Computed values

crystal & symmetry & method & remark & energy relative to the composition-weighted average of ZnAlSbTe and MgAlSbTe in their R3m forms [meV atom⁻¹] \\
\hline
Mg2ZnAl3Sb3Te3 & Cm & PBEsol+D3(BJ) & doubtful: it includes the strain energy of another functional's geometry & 2.558 \\